First-principles data

a parallel bilayer of GaS on H-MoTe2 with its upper layer shifted 7/12 of the cell's long diagonal from AbA AbbA stacking (sites lettered from the bottom, anions in capitals, strained to a common lattice, AbA BccB is at 1/3) was studied in r²SCAN+rVV10 (remark: not checked against measurements), where its energy relative to AbA BccB stacking equals 15.84 meV per unit cell, its spacing of the atomic planes bounding the van der Waals gap equals 3.498 Å and its potential step (top vacuum minus bottom vacuum) equals 48.6 mV.
Within HSE06-D3(BJ) on r²SCAN+rVV10 geometries, a bilayer of GaSe-type Ga2SSe (Se-Ga-Ga-S from the bottom) on H-MoTe2 midway between AbA BccB and AbA CaaC stacking (stacking sequence read from the bottom up, capital letters denote anions, lattice-matched by strain) (remark: not checked against measurements; sensitive to the layer spacing, which this method didn't relax) is found to have an energy relative to AbA BccB stacking of 32.16 meV per unit cell.